Calculated properties

[PBEsol] CoPdNi2 [P-6m2]: density of states within about 0.2 eV of the Fermi energy = 1.253 states/eV per atom, mean carrier speed at the Fermi energy = 2.746 10⁵ m/s, spin polarization near EF = -71.03 %, G_VRH = 81.85 GPa, isotropic Young's modulus in the Voigt–Reuss–Hill (VRH) scheme = 218.4 GPa, stiffness matrix element C11 = 354.5 GPa
[HSE06] CrCo₅Al₄ [P4/mmm, #123]: density of states within about 0.2 eV of the Fermi energy = 0.163 states/eV per atom, spin polarization near EF = 45.99 %, max. atomic spin moment ms = 1.646 Bohr magnetons
[PBEsol] FeB4 [Pnnm], (001) surface, 6.0 Å film: density of states within about 0.2 eV of the Fermi energy = 0.285 states/eV per atom, spin polarization near EF = -5.13 %, max. atomic spin moment ms = 0.699 Bohr magnetons
[HSE03] RhPtGe₂ [Pmn2₁, #31]: density of states within about 0.2 eV of the Fermi energy = 0.126 states/eV per atom
[HSE06] RhNiCu2 [R-3m]: density of states within about 0.2 eV of the Fermi energy = 0.219 states/eV per atom, spin polarization near EF = 20.61 %, max. atomic spin moment ms = 1.104 Bohr magnetons
[r²SCAN+SOC] WTiSiGe₃ [C2, #5]: density of states within about 0.2 eV of the Fermi energy = 0.337 states/eV per atom
[HSE06] UIr2Ge2 [P4/nmm], (100) surface, 4.1 Å film (remark: not the ground state): density of states within about 0.2 eV of the Fermi energy = 0.299 states/eV per atom, spin polarization near EF = -10.05 %
[r2SCAN] AgZn₄ [I4/m, #87], (110) surface plane, 13.0 Å film: density of states within about 0.2 eV of the Fermi energy = 0.307 states/eV per atom
[r2SCAN] YHfPt₄Ga₂ [P6̄m2, #187], (112̄0) surface plane, 6.4 Å film: density of states within about 0.2 eV of the Fermi energy = 0.588 states/eV per atom
[HSE03] V3Ru [Cmcm]: density of states within about 0.2 eV of the Fermi energy = 0.435 states/eV per atom
[HSE06] Mg₂Sc₂Co [I4/mmm, #139], (110) surface plane, 8.8 Å film (remark: doubtful): density of states within about 0.2 eV of the Fermi energy = 0.416 states/eV per atom
[HSE06] PdZrSb₂ [P4/nmm, #129], (100) surface plane, 8.5 Å film: density of states within about 0.2 eV of the Fermi energy = 0.485 states/eV per atom
[HSE06] CaScZnGa, (110)-oriented slab, about 7 Å thick, with Ba for the outermost Ca: density of states within about 0.2 eV of the Fermi energy = 0.440 states/eV per atom
[r²SCAN+D3(BJ)] Po [Pm3̄m, #221], (311) surface plane, 5.0 Å film: density of states within about 0.2 eV of the Fermi energy = 0.655 states/eV per atom
[HSE12s] La₄YSe₅ [I4/m, #87], (001) surface plane, 9.0 Å film (remark: doubtful): density of states within about 0.2 eV of the Fermi energy = 0.402 states/eV per atom
[SCAN+rVV10] CrIr4, (110) film, about 8 Å thick ({210} on the underlying cubic axes), with Ni for the outermost Ir: density of states within about 0.2 eV of the Fermi energy = 1.216 states/eV per atom, spin polarization near EF = 6.81 %, max. atomic spin moment ms = 2.439 Bohr magnetons
[LDA] HfNi₇As₂ [I4/mmm, #139], (100) surface plane, 7.4 Å film: density of states within about 0.2 eV of the Fermi energy = 0.781 states/eV per atom
[HSE06] TaW₆, (101̄0)-oriented slab, about 10 Å thick ({541} on the underlying cubic axes), with Re for the outermost W: density of states within about 0.2 eV of the Fermi energy = 0.427 states/eV per atom
[HSE06] Sc3PdGa2, (101) film, about 9 Å thick ({310} on the underlying cubic axes), with In for the outermost Ga: density of states within about 0.2 eV of the Fermi energy = 0.575 states/eV per atom
[PBEsol] HfAg [P4/nmm, #129], (001) surface plane, 19.6 Å film: density of states within about 0.2 eV of the Fermi energy = 0.794 states/eV per atom
[HSE06] IrB [P4/nmm, #129], (100) surface plane, 4.3 Å film (remark: doubtful): density of states within about 0.2 eV of the Fermi energy = 0.397 states/eV per atom
[HSE06] Hf2TiNi2 [Immm]: density of states within about 0.2 eV of the Fermi energy = 0.744 states/eV per atom
[PBEsol] B1 NdN, (110) surface plane, 8.8 Å film: density of states within about 0.2 eV of the Fermi energy = 2.571 states/eV per atom, spin polarization near EF = 99.19 %, max. atomic spin moment ms = 3.052 Bohr magnetons
[r²SCAN+rVV10] LaIr₂Ga₂ [P4/nmm, #129], (100) surface plane, 8.5 Å film: density of states within about 0.2 eV of the Fermi energy = 0.491 states/eV per atom
[BEEF-vdW] PtAg₂ [P2/m, #10], (100) surface plane, 20.8 Å film: density of states within about 0.2 eV of the Fermi energy = 0.409 states/eV per atom
[PBEsol] AgMnSe₂ [P3̄m1, #164], (101̄0) surface plane, 6.5 Å film: density of states within about 0.2 eV of the Fermi energy = 0.338 states/eV per atom, spin polarization near EF = 98.76 %, max. atomic spin moment ms = 3.772 Bohr magnetons
[LDA] HfIr₈ [I4/mmm, #139]: density of states within about 0.2 eV of the Fermi energy = 1.132 states/eV per atom
[optPBE-vdW] InSn [P6̄m2, #187], (112̄0) surface plane, 4.9 Å film (remark: doubtful): density of states within about 0.2 eV of the Fermi energy = 0.645 states/eV per atom
[HSE06] Sc3RuRh2Ga3 [P-62m], (10-10) surface, 18.9 Å film: density of states within about 0.2 eV of the Fermi energy = 0.449 states/eV per atom
[r2SCAN] Pt3Ga [I4/mcm], (101) surface, 4.5 Å film (remark: doubtful): density of states within about 0.2 eV of the Fermi energy = 0.858 states/eV per atom
[vdW-DF2] Mg₃Sc₄Al [P4/mmm, #123], (110) surface plane, 7.4 Å film: density of states within about 0.2 eV of the Fermi energy = 1.354 states/eV per atom
[HSE06] WN [Pm-3m]: density of states within about 0.2 eV of the Fermi energy = 0.212 states/eV per atom